DFT results

Formula; Space group; System; Theory; Result
MgWO₄ (magnesium tungsten oxide); I4₁/amd; temperature: 1200; PET-MAD corrected by r2SCAN; size of the mean linear thermal expansion from 300 to 1200 K 17.3 10⁻⁶/K
Mg₁₁Bi₈ intermetallic; P-3m1; -; r2SCAN+rVV10; energy of formation -0.24 eV/atom